formula, space group, theory, remark, formation energy [eV/atom]
hexagonal CuTi4C2Sb, "P-6m2, #187", LAK, doubtful: it includes the strain energy of another functional's geometry, -0.52
monoclinic Pt5Rh, "C2/m, #12", PET-OMat-S (machine-learned potential), -, -0.01
AsBi3P2, Cm, HSE06+D3(BJ), -, 0.12
tetragonal CuLaOTe, "P4/nmm, #129", r2SCAN meta-GGA, -, -2.12
tetragonal PtCa3O4, "I4/mmm, #139", WC, doubtful: it includes the strain energy of another functional's geometry, -2.27
orthorhombic BiGa2SbO8, "Cmmm, #65", PBEsol+D3(BJ), doubtful: it includes the strain energy of another functional's geometry, -1.54
rhombohedral Zn5HgCdS7, "R3m, #160", HSE06 hybrid DFT, -, -0.82
rhombohedral ZnPdPtSr, "R3m, #160", r2SCAN meta-GGA, -, -0.69
half-Heusler CuMgSb, -, RPA@r2SCAN, -, -0.37
monoclinic In2PAs, "P2_1/m, #11", PET-OMAD-S (machine-learned potential), -, -0.08
tetragonal PdPtAl2, "P4/mmm, #123", PET-OMat-S (machine-learned potential), -, -0.91
NbTaW, Imma, WC, doubtful: it includes the strain energy of another functional's geometry, 0.09
Sc3RuCu2, P4/mmm, PET-OMat-S (machine-learned potential), -, -0.41
monoclinic Fe5Mo, "C2/m, #12", DFT-LDA, doubtful: it includes the strain energy of another functional's geometry, 0.05
orthorhombic TiTaGe2Si2, "Amm2, #38", HSE06 hybrid DFT, doubtful: it includes the strain energy of another functional's geometry, -0.29
trigonal SnGeSi, "P3m1, #156", rVV10, -, 0.13